Computed values

Compound & Case & Method & Remark & Result \\
\hline
4H-CSi & complex formed by an interstitial hydrogen atom and a native carbon interstitial (H$_{i}$–C$_{i}$), 4H polytype, charge +1, Cs symmetry, atom: the defect's H, with 1 C as neighbours & DFT-r2SCAN & - & Einstein wavenumber ν̃_E in the stiffest direction with the remaining atoms held fixed 2855 1/cm; Einstein wavenumber along the intermediate principal axis (all other atoms fixed) 1418 1/cm; Einstein wavenumber along the softest principal axis (all other atoms fixed) 1160 1/cm \\
loss of one H atom from adsorbed CH$_2$OH to the Co/Si-terminated CoSi(100) surface, leaving HCHO* and H* & - & RPBE//rev-vdW-DF2 & not checked against measurements & reaction energy with each species adsorbed separately -0.20 eV \\